First-principles data

With PBEsol, we obtain for tetragonal CsLiCdSe₂ [I4̄m2] a hole conductivity effective mass (directional harmonic mean) of 0.498 m₀, a Voigt–Reuss–Hill shear modulus of 15.11 GPa, a modulus of elasticity (Hill average) of 37.61 GPa, a c11 of 55.35 GPa and a c12 of 10.07 GPa. With r2SCAN, we obtain for tetragonal VCo₂Zn [I4/mmm] an atomic volume of 11.5 Å3/atom. With LDA, we obtain for rhombohedral BaSiF₆ [R3̄m] (remark: without LO-TO splitting) a maximum zone-center phonon frequency (no LO-TO splitting) of 736 cm^-1. Calculations on orthorhombic Sr₃SSe₂ [Immm] with PET-OMAD-S (machine-learned potential) yield a Voigt–Reuss–Hill shear modulus of 29.00 GPa, a modulus of elasticity (Hill average) of 72.70 GPa, an isotropic Poisson ratio (VRH) of 0.253, an aggregate compressional wave velocity V_P of 4.482 km s⁻¹, a S-wave velocity of the polycrystalline material of 2.576 km s⁻¹ and a Debye temperature from elastic constants of 278.3 K. Calculations on tetragonal Cu₂ZnBr₄ [I4̄2m] with r2SCAN yield a static k value of 6.3. Calculations on GaAl6P7 [R3m] (on the lattice of GaAl6As7) with r2SCAN yield a computed bandgap energy of 2.02 eV. Calculations on rhombohedral Rb₂MgC₂O₆ [R3̄m] with vdW-DF3-opt2 (remark: doubtful) yield a hole conductivity effective mass (directional harmonic mean) of 1.829 m₀. Calculations on orthorhombic Ca₃Pd₂ [Immm] with r2SCAN yield an electron-phonon coupling strength λ of 0.289 and an average distance an electron travels between collisions at 300 K of 10.97 nm.